DFT results

Task: estimate the r2SCAN result for Os3Al5 (P4/mmm).
Answer: shear modulus 132.4 GPa and Young modulus 329 GPa

Q: What does r2SCAN+rVV10 give for Tl6InAs3 (P21/m)?
A: The shear modulus is 8 GPa and the Young modulus is 21 GPa.

Q: What does r2SCAN+U give for TiVCl2F4 (P1)?
A: The shear modulus is 26 GPa and the Young modulus is 64 GPa.

Q: What does r2SCAN give for ZrIn2 (I41/amd)?
A: The shear modulus is 50 GPa and the Young modulus is 128 GPa.